According to PET-OMat-S (machine-learned potential), RuTi₃ (Immm, orthorhombic) has a formation energy of -0.40 eV per atom.